Calculated properties

With r2SCAN ΔSCF on r2SCAN+rVV10 geometries, we obtain for a surface Mo atom (bonded to 10 Mo, and to Mo and Cl of the adsorbate; 0.1 Å above the adsorbate-free surface's top heavy atom; one of 2 alike) beside reacted MoOCl4 (split into ClMoO (on Mo) and 3 × Cl (on Mo)) on bare Mo(110) surface (adsorbed at an areal density of 0.89/nm²) (remark: its lab check passed, but had no case like this; other products may be lower) a Mo 3d5/2 binding energy (referenced to the Fermi level, calibrated to one measured line) of 227.85 eV, a Mo 3d5/2 BE shift from the substrate signal of -0.05 eV, a Mo 3d5/2 initial-state shift vs. the substrate line of 0.02 eV and a Mo 3d5/2 core-level shift from the substrate line (final-state part only) of -0.07 eV.